cubic InAs in F-43m, under uniaxial compression along [111], all other stress components relaxed by r²SCAN (remark: past the first instability in r2SCAN) => ε_trans along [1-10] at ε_axial = −20% 6.1 %, ε_trans along [1-10] at ε_axial = −22% 6.9 %, ε_trans along [1-10] at ε_axial = −24% 7.6 %, ε_trans along [1-10] at ε_axial = −26% 8.6 %